DFT results

monoclinic hafnium dioxide (P21/c), Sn-on-Hf substitution paired with an Al-on-Hf substitution (Sn_Hf–Al_Hf), charge 0, spin 1/2, about C1 symmetry, nucleus: Al with 6 O at 1.85 to 2.11 Å, part of the defect, 2.11 Å from the atom with the most spin
functional: HSE
remark: a lower, rearranged state exists
²⁷Al quadrupolar coupling constant: 6.47 MHz
nuclear quadrupole coupling asymmetry η: 0.48
spin density integrated over the atom's Voronoi cell: -0.007 electrons
s-orbital spin population in the atom's PAW sphere: -0.002 electrons
PAW-sphere p spin population of the atom: -0.003 electrons
d-orbital spin population in the atom's PAW sphere: -0.001 electrons